Calculated properties

r2SCAN gives a Ga atom (bonded to 4 O; 3.09 Å from the defect) at an O vacancy holding two H (charge +2; as one H on metal and a hydroxyl; the missing O was bonded to 1 In, 1 Ga and 1 Zn; nearest metals Ga at 1.8 Å, In at 2.1 Å, Zn at 2.6 Å, Ga at 3.1 Å and Zn at 3.8 Å) in low-density a-InGaZnO$_{4}$ (ρ = 4.75 g/cm³) (remark: such values missed their lab check; a learned potential made the glass) a NQCC C_Q for Ga-71 of 12.2 MHz and an EFG tensor asymmetry of 0.78.